First-principles data

At the r2SCAN level, an O atom (bonded to 2 Ga and 2 Zn; to 2 Ga and 1 Zn without the defect; 3.24 Å from the defect) at an O vacancy (charge +2; the missing O was bonded to 1 Ga and 2 Zn; nearest metals Zn at 2.3 Å, Zn at 3.0 Å, Ga at 3.4 Å, Zn at 3.5 Å and Ga at 3.6 Å) in amorphous InGaZnO4 (remark: such values missed their lab check; a learned potential made the glass; includes a lasting rearrangement of the glass) shows a NQCC C_Q for ¹⁷O of 2.23 MHz and an asymmetry parameter η of the electric field gradient tensor of 0.64.